Computed values

Cd5HgS3TeSe2 (Cm, #8), -2.4% biaxial strain in the (001) plane, other dimensions held by Stillinger-Weber (force field) -> energy relative to the unstrained cell 13.27 meV/atom, mean in-plane stress, positive in tension -3.419 GPa
ordered In0.625Ga0.375As (Pm, #6) by DFT (r2SCAN) -> volume 26.3 Å³ per atom
AuAlSe2 (R-3m, #166) by MS2 (remark: doubtful: it includes the strain energy of another functional's geometry) -> energy of formation -0.54 eV per atom
Ni3In (P63/mmc), -2.4% uniaxial strain along [0001] by PBEsol+DMFT -> largest lasting moment of a d shell in the paramagnet 0.174 μB, largest instantaneous moment of a d shell 1.002 μB, mass enhancement of the quasiparticles 1.839
C18H10Cl2Bi2 (P2_1/c, #14) by r2SCAN+D3(BJ) -> energy of formation 0.10 eV per atom
BaAuSeF (P4/nmm, #129) by DFT (LDA) -> elastic Debye temperature 199.2 K
BaSrZnLaTe4 (P2/m) by PET-OMat-S (machine-learned potential) (remark: without LO-TO splitting) -> top optical phonon 136 cm⁻¹
C6Al2Cl10N2Se4 (P-1, #2) by DFT (LDA) -> mean electron mass 1.74 electron masses
C6H10Br2HgN2S4 (P-1, #2), at 3 GPa by DD-PBE0 -> computed band gap 4.64 eV
ZrPt8 (I4/mmm, #139) by vdW-DF-cx -> density of states within about 0.2 eV of the Fermi level 0.935 states/eV per atom
Ga7AlTe3Se5 (P3m1, #156), +1.5% biaxial strain in the (0001) plane, other dimensions held by rev-vdW-DF2 -> energy relative to the unstrained cell 3.464 meV/atom, mean in-plane stress, positive in tension 1.413 GPa
ZrSnPt3Se10 (P3m1, #156), +1.6% biaxial strain in the (0001) plane by vdW-DF3-opt1 -> density of states within about 0.4 eV of the Fermi level 0.225 states/eV per atom
Pd2CuGa (P4/mmm) by DFT (PBEsol) -> volume 13.5 Å³ per atom
FeCo4Ni8 (C2/m, #12) by hybrid DFT (HSE06) -> computed band gap 0.00 eV
FeCoPt (P6_3/mmc, #194), at 6 GPa by PBEsol+SOC -> net moment 1.59 μB per atom
Pb7S3Se3Te (R3m, #160) by DFT (r2SCAN) -> hole mass (harmonic mean over directions) 0.163 m_e